Calculations on I<sub>2</sub>BrF (space group C2/m) with rVV10 (remark: doubtful) yield a harmonic average of the effective mass of holes over crystal directions of 1.162 m₀.
With DFT-LDA, we obtain for SrCaSb2O4Cl2 (space group Amm2) (remark: doubtful) a harmonic average of the effective mass of holes over crystal directions of 1.703 m₀.
Calculations on TaLa<sub>2</sub>NaS<sub>6</sub> (space group R3) with DFT (PBEsol) yield a harmonic average of the effective mass of holes over crystal directions of 0.651 m₀, a shear modulus (VRH average) of 14.27 GPa, a Hill-averaged Young's modulus of 37.85 GPa, a stiffness matrix element C11 of 77.75 GPa, a stiffness matrix element C12 of 50.77 GPa and a stiffness matrix element C13 of 22.94 GPa.
Calculations on Ir<sub>2</sub>ZnTe<sub>4</sub> (space group Fd-3m) with DFT (r2SCAN) (remark: doubtful: two programs disagree under PBEsol) yield a harmonic average of the effective mass of holes over crystal directions of 2.034 m₀.